DFT results

r²SCAN+rVV10 predicts that sodium bisulfide [No. 99] has a ΔH_f of -0.73 eV atom⁻¹. Experiment gives NaSH (R-3m) a formation enthalpy of -237.23 kJ/mol (298 K).